When a Si atom (bonded to 1 H at 1.50 Å, 2 O at 1.64 Å and 1 Si at 2.28 Å; bonded to the added H; 0.5 Å into the amorphous SiO2 from the interface) at interstitial H (charge 0; spin moment 1 μB; 0.1 Å into the Si from the interface) in a stack of SiO2 on (001) silicon (model 2) is calculated with PBEsol ΔSCF on HSE06 geometries (remark: atoms' shifts narrowly missed their lab check; one small model of the interface; the frozen core made Si's shifts 12% too large in test molecules), the Si 2p core-level shift in the initial-state approximation, with respect to the same atom in the absence of the defect is -0.34 eV and the final-state (screening) contribution to the Si 2p binding energy shift relative to the same atom in the defect-free structure is 0.22 eV. We ran r2SCAN ΔSCF on Ge on Si's site next to Te on Si's site in diamond cubic Si (Fd-3m) (charge 0, atom: Si with 3 Si at 2.34 Å and 1 Te at 2.63 Å, 2.6 Å from the defect) (remark: such values missed their lab check; one k-point can split like atoms by about 0.3 eV; the frozen core may make Si's shifts 10 to 20% too large) and found that its initial-state contribution to the Si 2p core-level shift relative to the perfect crystal is 0.65 eV. When a Si atom (bonded to 3 Si at 2.35 to 2.37 Å and 1 Ge at 2.39 Å; 3.9 Å from the defect's centre; 7.3 Å into the Si0.75Ge0.25 from the Si0.75Ge0.25/SiO2 interface at the channel's upper face) at a Si vacancy (charge 0; spin moment 2 μB; 7.3 Å into the Si0.75Ge0.25 from the Si0.75Ge0.25/SiO2 interface at the channel's upper face) in a stack of HfO2/SiO2 on Si0.75Ge0.25(001) strained to Si is calculated with PBEsol ΔSCF on HSE06 geometries (remark: atoms' shifts narrowly missed their lab check; one small model of the interface; the alloy is an ordered stand-in; the frozen core made Si's shifts 12% too large in test molecules), the Si 2p core-level shift in the initial-state approximation, with respect to the same atom in the absence of the defect is -0.10 eV and the final-state (screening) contribution to the Si 2p binding energy shift relative to the same atom in the defect-free structure is -0.06 eV.